| Crystal | Symmetry | Theory | Result | observed |
|---|---|---|---|---|
| Li2BeO2 | Iba2 | HSE06 hybrid DFT | formation energy -2.26 eV per atom | - |
| NiFe₂O₄ | R3m | r2SCAN+U | density 5.25 g/cm³; energy above competing phases 66 meV/atom | NiFe2O4 (spinel, Fd-3m): density 5.38 g/cm³ (X-ray density) |
| BiRhTe | Pmn2₁ | r2SCAN meta-GGA | volume 24.5 Å³ per atom | - |
| LaIrGe | P2₁3 | DFT (PBE) | density 9.59 g/cm³; energy above competing phases 8 meV/atom; cohesive energy 5.92 eV/atom; states at Fermi level 0.30 per eV per atom | - |